- otherwise clean Si(001)-2×1 with an in-plane strain of −3.0%, reaction SiH2* → SiH* + H* (decomposition of an adsorbed fragment; the group's H moves to a surface Si atom that is two bonds from its site) bridging the two atoms of one dimer (Si and Si), surface supercell of 2.22 nm²: HSE06-D3(BJ)//r2SCAN+rVV10 (remark: r2SCAN+rVV10 missed its lab check on barriers; the path was followed in a higher electronic state) activation energy 1.18 eV, reverse activation barrier Ea(rev) 1.00 eV
- bare rutile GeO2(110), etch step HBr(g) → Br (on 1 Ge) + H (on 1 O) (HBr splitting its H-Br bond, starting over Ge and O), 1.07 nm² cell: r2SCAN+rVV10 (remark: not checked against measurements; no saddle was found; sensitive to the slab's thickness) activation energy Ea referenced to the path's starting point 0.00 eV